DFT results

DFT (r2SCAN) gives TlTi₈Nb₈Sb₇O₄₈ [No. 1] a density of 5.52 g cm⁻³, a signed distance to the hull of all other phases (positive above) of 36 meV atom⁻¹ and a cohesive energy of the solid of 6.01 eV/atom.
hybrid DFT (HSE06) gives double perovskite Sr₂ScNbO₆ [No. 14] a ΔHf of -3.24 eV/atom.
DFT (r2SCAN) predicts that neutral Va_{O} in tetragonal scheelite BiVO₄ (oxygen-rich environment) has an E_form of 3.87 eV.
r2SCAN+rVV10 predicts that Y₃Cu₃Sb₄ [No. 1] (spin-restricted) has a cell volume per atom of 22.6 Å³/atom.